DFT results

With RPA, on RPBE's structures, we obtain for the ScFePd6 (111) surface [Fm-3m] (sites: 1) a RPA adsorption energy of O of -0.03 eV, a CO adsorption energy (RPA) of -1.48 eV and a RPA relative adsorption energy Ead(O) − Ead(CO) of 1.45 eV.